An O atom (bonded to 2 In, 1 Ga and 1 Zn; 3.48 Å from the defect) at an O vacancy holding one H (charge +1; as H on metal; the missing O was bonded to 3 In and 1 Ga; nearest metals Ga at 1.9 Å, In at 2.3 Å, In at 2.4 Å, In at 2.5 Å and In at 3.0 Å) in amorphous InGaZnO4 with a low mass density of 5.53 g cm⁻³ was studied in LAK on r2SCAN geometries (remark: such values missed their lab check; a learned potential made the glass), where its C_Q(¹⁷O) equals 2.45 MHz.
the antipolar Pbca phase of HfO2 with Be substituted on 3.12% of the cation sites and 1.56% of the O sites vacant for charge compensation (unstressed, disorder represented by a single Hf31BeO63 quasirandom cell) was studied in r2SCAN+rVV10, where its Bader charge of Be (average) equals 1.76 e, its Bader charge of Hf (average) equals 2.73 e and its Bader charge of O (average) equals -1.37 e.
a Si vacancy near the interface of SiO2 on the polar faces of 4H-SiC (3.8 Å into the 4H-SiC from interface 2, the C face, (000-1), of 4H-SiC against SiO2, at a site bonded to 4 C) was studied in hybrid DFT (HSE06) (remark: one site in one model; the defect moves or rebonds away from this site), where its total spin magnetic moment (q = +1) equals 1 μ_B, its smallest C-C interatomic distance across the vacant site (charge state +1) equals 1.57 Å and its Hirshfeld spin moment of the C atom carrying the most spin, charge state +1 equals 0.48 μ_B.
A Zn atom (bonded to 4 O; 3.00 Å from the defect) at an O vacancy (charge 0; the missing O was bonded to 1 In and 2 Zn; nearest metals Zn at 1.6 Å, Zn at 1.7 Å, In at 1.9 Å, Zn at 3.0 Å and Zn at 3.0 Å) in amorphous In-Ga-Zn oxide (In:Ga:Zn = 1:3:6) was studied in DFT (r2SCAN) (remark: such values missed their lab check; a learned potential made the glass), where its ⁶⁷Zn quadrupolar coupling constant C_Q equals -16.2 MHz and its quadrupole asymmetry parameter η equals 0.54.
An O atom (bonded to 1 In and 2 Ga; 2.86 Å from the defect) at an O vacancy holding one H (charge +1; as H on metal; the missing O was bonded to 1 Ga and 2 Zn; nearest metals Ga at 1.9 Å, Zn at 2.0 Å, Zn at 2.8 Å, Zn at 3.0 Å and Zn at 3.3 Å) in amorphous In-Ga-Zn oxide (In:Ga:Zn = 2:1:1) was studied in LAK on r2SCAN geometries (remark: such values missed their lab check; a learned potential made the glass), where its C_Q(¹⁷O) equals 5.09 MHz.
tetragonal P42/nmc ZrO2 co-doped with Al on 6.25% of cation sites and F on 3.12% of anion sites (unstressed, disorder represented by a single Zr30Al2O62F2 quasirandom cell) was studied in r2SCAN+rVV10, where its Bader charge of Al (average) equals 2.60 e, its Bader charge of Zr (average) equals 2.69 e, its Bader charge of O (average) equals -1.36 e and its Bader charge of F (average) equals -0.84 e.
The ligand transfer O* + SOCl2 → O-SOCl* + Cl*, which hands Cl to a top W atom (originally bonded to 5 O) on bare (001) surface of monoclinic WO3 (periodic surface cell, 1.08 nm² in area) was studied in r2SCAN+rVV10, where its chlorine-tungsten distance in the transition-state geometry, for the bond that forms equals 2.54 Å, its sulfur-oxygen distance in the transition-state geometry, for the bond that forms equals 1.97 Å, its S-Cl separation at the saddle point (bond broken in the reaction) equals 2.75 Å and its lower bound on the imaginary-mode wavenumber of the transition state equals 158 1/cm.
Interstitial N in C (Fd-3m) (charge +1) was studied in DFT (r2SCAN) (remark: such values missed their lab check), where its ΔE_B(C 1s) w.r.t. perfect bulk (initial-state approx., 1 atom, 1.3 Å from defect center) equals 2.33 eV, its ΔE_B(C 1s) relative to the perfect crystal (initial state, mean of 2 atoms 1.4 Å from the defect centre) equals 1.77 eV, its C 1s binding-energy shift from the defect-free crystal in the initial-state approximation (average of 2 atoms 2.2 Å from the defect center, 3rd highest shift of 3 distinct groups at that distance) equals 0.54 eV, its initial-state C 1s core-level binding-energy shift relative to the perfect crystal, averaged over 2 atoms 2.2 Å from the defect center (2nd highest value among 3 site types at that distance) equals 0.68 eV, its average C 1s BE shift vs. the defect-free crystal in the initial-state approximation (2 atoms 2.2 Å from the defect centre, highest-valued of 3 groups at this distance) equals 1.02 eV and its ΔE_B(C 1s) relative to the perfect crystal (initial state, mean of 2 atoms 2.4 Å from the defect centre) equals 0.64 eV.
Within harmonic transition-state theory on r2SCAN+rVV10//rev-vdW-DF2, the reaction H2O* + Br* → HBr* + OH* on Si-terminated hexagonal MoSi2(10-11) (remark: the same calculation in rev-vdW-DF2 missed its lab check on barriers; the surface itself rearranges) is found to have a log10 of the forward rate constant in s⁻¹ at 200 °C, per site at unit coverages of 7.1, a log10 of the forward rate constant in s⁻¹ at 300 °C, per site at unit coverages of 8.0 and a log10 of the forward rate constant in s⁻¹ at 400 °C, per site at unit coverages of 8.6.
Within ωB97M-V/C-PCM//B3LYP-D4 with no outer waters, the aqueous equilibrium [Ga(H2O)6]³⁺ + C10H12N2O8⁴⁻ ⇌ [Ga(C10H12N2O8)]⁻ + 6 H2O (ligand, in any protonation state: ethylenediaminetetraacetate) (remark: the same calculation in ωB97M-V/SMD missed its lab check) is found to have a lg K for complex formation at 25 °C of 96.2.
Within ωB97M-V//r2SCAN+rVV10, the reaction [C4H9O3P]H* + HfCp(NMe2)3 → [C4H9O3P]Hf(C5H5)(NMe2)2* + HNMe2 (HfCp(NMe2)3 = (cyclopentadienyl)tris(dimethylamido)hafnium) at a full inhibitor layer of butylphosphonic acid (bound by BuPO3H2 + OH* → PC4H10O3* + H2O; 3.3 per nm²), less one molecule per cell, on amorphous HfO2 with 6.7 OH per 100 Å² of surface (1.19 nm² of surface per supercell) (remark: not checked against measurements; one patch of a glass that a learned potential made) is found to have an E(adsorbed products) − E(separated reactants) of -1.66 eV and a reaction energy from the separated reactants to the separated products of -1.39 eV.
a neutral Be atom interacting with a neutral Sc atom in vacuum (for the lowest state found, signed by the polarity of the scandium end) was studied in scalar-relativistic r2SCAN, where its μ at 2.2 Å separation equals 1.97 D.